MS0 predicts that C12H8N2O4 in P-1 (external pressure of 2 GPa) (remark: doubtful) has a direction-averaged hole mass m_h (harmonic mean) of 4.288 m0.